{"compound": "vacancy-compensated Bi-doped Pca2₁ HfO₂, Bi on 6.25% of cation sites and vacancies on 1.56% of O sites", "system": "stress-free, one quasi-random Hf30Bi2O63 cell, single domain, axis 1 the long one and 3 along the polarization as counted from fluorite", "method": "PBEsol", "remark": "not checked against measurements", "piezo coefficient d33 [pm/V]": -1.8, "piezo coefficient d31 [pm/V]": -3.4, "piezo coefficient d32 [pm/V]": -2.2, "piezo coefficient d15 [pm/V]": -3.6, "piezo coefficient d24 [pm/V]": 7.3, "effective piezoelectric coefficient d33,f of a clamped film along c [pm/V]": -3.55}
{"compound": "rutile cell of 16 TiO₂ formula units with 2 Ti replaced with Y and 1 O atom removed", "system": "lowest arrangement found, stress-free, space group P1, the ideal rutile cell's axes a ≤ b, single domain at 0 K and fixed strain", "method": "r²SCAN+rVV10 with PBEsol's Born charges and ε∞", "remark": "this method missed its lab check; the rutile cell is partly reconstructed; the rutile cell can't hold a distortion that may lower it; the cell is polar, so this may be a frozen ferroelectric's response; undoped rutile TiO2 comes out much too soft", "mean static dielectric constant ε_0": 84.8, "static dielectric tensor component ε_aa": 66.4, "b-axis static dielectric constant": 63.6, "static dielectric tensor component ε_cc": 124}
{"compound": "H_i in a-Ga-Zn-O (Ga:Zn = 1:1)", "system": "Fermi level at the conduction band minimum, against ½H2", "method": "HSE06 (relaxed in HSE06)", "remark": "a learned potential made the glass; not checked against measurements", "standard deviation among samples of the formation energy at the energetically most favorable site, charge +1 [eV]": 0.07, "standard deviation σ over samples of the formation energy E_f(q = -1) at each sample's most stable site, with q = -1 limited to hydride geometries [eV]": 0.31}
{"compound": "a-Si₃N₄ with an areal density of 4.3 per nm² for NH₂ and 4.3 per nm² for NH", "system": "reaction N-H* + Ru(EtCp)2 → N-Ru(EtCp)* + EtCpH (Ru(EtCp)2 = bis(ethylcyclopentadienyl)ruthenium) at a full inhibitor layer of 2,2,6,6-tetramethyl-3,5-heptanedione (enol) (bound by Hthd + NH2* → C11H19O2* + NH3; 1.7 per nm²), less one molecule per cell,, 1.16 nm² cell, gas at 10 Pa", "method": "transition-state theory on ωB97M-V//r²SCAN+rVV10", "remark": "not checked against measurements; its edge-sharing tetrahedra may be unusually reactive; one patch of a glass that a learned potential made; the reference layer relaxed to a lower form; the slab has a lower form; with estimated vibrations", "log10 k_r (reverse reaction, k_r in s⁻¹) at 250 °C": 5.7, "E_a for desorption of the gaseous product (Arrhenius, 250 °C) [eV]": 1.61, "log10 k_des (k_des in s⁻¹) for the gaseous product at 250 °C": 2.9}
{"compound": "palladium indium phosphide Pd₅InP", "space_group": "P4/mmm, tetragonal", "system": "r2SCAN structure", "method": "r²SCAN with spin–orbit coupling", "average Fermi velocity [×10⁵ m/s]": 7.01}
{"compound": "SiC (4H polytype, (0001) surface, each top Si singly H-terminated)", "system": "etch step (*C)3SiH + HF(g) → (*C)3SiF + H2(g) (HF replacing H), 0.98 nm² cell", "method": "HSE06-D3(BJ)//r²SCAN+rVV10 with a CCSD(T) cluster correction", "remark": "not checked against measurements; on the hexagonally stacked one of this polytype's two terraces", "energy change on adsorption of the intact reactant (negative if bound) [eV]": -0.08, "energy of reaction for infinitely separated reactants and products [eV]": -1.27, "reaction energy before product desorption (relative to isolated reactants) [eV]": -1.32, "desorption energy E_des of the volatile product [eV]": 0.04}
{"compound": "gaseous NiS", "system": "name: nickel monosulfide", "method": "B2GP-PLYP-D3(BJ)//ωB97X-D3(BJ)", "remark": "not checked against measurements; a ground state's spin is unsure; spin-contaminated; an electronic state is unsure", "adiabatic EA [eV]": 1.00}
{"compound": "gaseous B(AsH3)", "system": "name: (arsine)boron", "method": "PBE0-D3(BJ)//ωB97X-D3(BJ)", "remark": "not checked against measurements", "vertical ionisation energy (VIE) [eV]": 7.04, "IP_ad [eV]": 6.93, "electron affinity at the fixed neutral geometry [eV]": 0.52, "adiabatic EA with the anion optimized to a complex of weakly interacting fragments [eV]": 0.94, "vertical detachment energy of the anion (weakly bound fragments) [eV]": 1.17}
{"compound": "HfAl intermetallic", "space_group": "Cmcm, orthorhombic", "system": "Hf on Al's site paired with one Al vacancy", "method": "RPBE", "remark": "the same calculation in r2SCAN missed its lab check on diffusion in compounds", "migration energy along a [eV]": 1.26, "activation energy for diffusion along a (formation + migration), stoichiometric crystal at 300 °C [eV]": 4.24, "migration energy E_m (∥ c) [eV]": 0.85, "defect formation energy plus migration barrier along the c axis, stoichiometric crystal at 300 °C [eV]": 3.83}
{"compound": "methylated amorphous SiO₂ with 2.8 Si-CH₃/nm² and 1.4 OH/nm² (model of SiOCH)", "system": "RuO4 adsorbed on a full inhibitor layer of HCOOH (bound by HCOOH + OH* → CHO2* + H2O; 1.4 per nm²), less one molecule per cell,, 1.45 nm² cell", "method": "transition-state theory on rev-vdW-DF2//r²SCAN+rVV10", "remark": "not checked against measurements; one patch of a glass that a learned potential made; the slab may have a lower form; with estimated vibrations", "Arrhenius E_des for intact molecular desorption at 250 °C [eV]": 0.32, "log10 of the rate constant for non-dissociative desorption in s⁻¹ at 150 °C": 11.6, "log10 of the rate constant for non-dissociative desorption in s⁻¹ at 250 °C": 12.4, "log10 of the rate constant for non-dissociative desorption in s⁻¹ at 350 °C": 12.8}
{"compound": "Co(CH₃NC(CH₃)NCH₂)(ads) on CoAl(110) (Al/Co-terminated)", "method": "rev-vdW-DF2", "remark": "the program warned about an electronic state", "shortest N–Co bond length between adsorbate and surface [Å]": 2.08, "d(C–H) in the adsorbate [Å]": 1.22, "maximum C–N bond distance in the adsorbate [Å]": 1.47, "carbon–carbon bond length in the adsorbate [Å]": 1.50, "d(Co–N) in the adsorbate [Å]": 1.91}
{"compound": "SiF4 adsorbed on Si-terminated CoSi2(111)", "method": "detailed balance with unit sticking on r²SCAN+rVV10//rev-vdW-DF2", "remark": "the same calculation in rev-vdW-DF2 missed its lab check on binding energies", "log10 of the thermal desorption rate constant k_des in s⁻¹ at 200 °C": 12.7, "log10 of the thermal desorption rate constant k_des in s⁻¹ at 300 °C": 13.0, "log10 of the thermal desorption rate constant k_des in s⁻¹ at 400 °C": 13.1}
{"compound": "bare Ru(0001) slab", "system": "reaction [C2H3O2]* + Ru(EtCp)(NC4H4) → EtCp* + [C2H3O2]Ru(NC4H4)* (Ru(EtCp)(NC4H4) = (ethylcyclopentadienyl)(pyrrolyl)ruthenium) at a full inhibitor layer of acetic acid (bound by AcOH → C2H3O2* + ½ H2; 7.6 per nm²), less one molecule per cell,, 1.57 nm² cell, gas at 10 Pa", "method": "transition-state theory on rev-vdW-DF2//r²SCAN+rVV10", "remark": "not checked against measurements; from a constrained structure, not a true saddle; with estimated vibrations", "log10[k(250 °C)/s⁻¹] for the adsorbed precursor state reacting": -36.0}
{"compound": "amorphous ternary oxide containing indium and zinc in a mole ratio of 1 to 3", "system": "O atom (bonded to 4 Zn; 2.91 Å from the defect) at interstitial H (charge +1; as a hydroxyl; nearest metals Zn at 2.3 Å, Zn at 2.3 Å, Zn at 2.5 Å, Zn at 2.5 Å and In at 2.6 Å)", "method": "LAK on r²SCAN geometries", "remark": "such values missed their lab check; a learned potential made the glass", "¹⁷O quadrupolar coupling constant C_Q [MHz]": 5.15}
{"compound": "beta-Ga2O3", "space_group": "C2/m", "system": "F on O's site next to a vacancy of Ga, charge 0, spin 1, on the Ga site with 4 O at a mean 1.84 Å and the O site with 3 Ga at a mean 1.91 Å, about C1 symmetry", "method": "HSE06", "N↑ − N↓ summed over all F atoms [electrons]": 0.00, "N↑ − N↓ summed over all Ga atoms [electrons]": -0.04, "N↑ − N↓ summed over all O atoms [electrons]": 2.04}
{"compound": "unmodified silver (111)", "system": "ordered monolayer of the thiol C18H38S (R-SH → RS* + ½ H2, R = octadecyl), 3.97 molecules per nm², 2 per cell", "method": "BEEF-vdW on rev-vdW-DF2 geometries", "remark": "this kind of calculation missed its lab check; without the metal adatoms that real thiolates bind; such changes were mostly too negative", "ΔWF upon coating [eV]": -0.56}